hybrid DFT (HSE06) predicts that a twofold-coordinated N with a dangling bond (bonded to two Si) near Si₃N₄/GaN interfaces on polar GaN faces (1.8 Å into the amorphous Si3N4 from interface 2, the N face, (000-1), of GaN against Si3N4, total charge 0, reaction: among the atoms of N• + H2, a step that breaks N-H and N-H and forms N-H) (remark: one path at one site in one model; a more direct path may be much lower; an end point may not be fully relaxed; more than one step, with one saddle converged; not checked against measurements) has an apparent activation energy relative to the separated neutral dangling bond and gas-phase H₂ of 0.09 eV.